the TiC(100)-supported Al_4 cluster (bare support) (most favorable stacked or standing-up configuration) was studied in r2SCAN+rVV10, where its shortest Al-Al distance within the cluster equals 2.57 Å, its shortest distance to a surface C atom equals 1.96 Å, its net Bader charge on the cluster equals 2.22 e, its net Hirshfeld spin moment on the cluster equals 0.3 μB and its adhesion energy against the free cluster frozen in this shape (positive if bound) equals 7.09 eV.